Computed values

r2SCAN run on In2GaAl3P6 [P3m1] finished: effective mass of electrons = 0.19 mₑ